a Ga vacancy decorated with H near the interface of an Al2O3 overlayer on GaN(0001) (at a depth of 0.8 Å in GaN, measured from interface 1 between its Ga face (0001) and Al2O3) was studied in r2SCAN meta-GGA (remark: one site in one model; not checked against measurements), where its passivation energy referenced to molecular H2 (negative = exothermic, EF at mid-gap of GaN) equals -2.52 eV. Within r2SCAN meta-GGA, Sb on Si's site with added H near the interface of nitrided SiO2 on the polar faces of 4H-SiC (3.1 Å into the 4H-SiC from interface 1, the Si face, (0001), of 4H-SiC against nitrided SiO2) (remark: one site in one model; its depth differs with its charge; not checked against measurements) is found to have a ΔEr for passivation at EF = (Ec + Ev)/2 of 4H-SiC (atoms exchanged with H2 molecules, negative = exothermic) of -0.24 eV.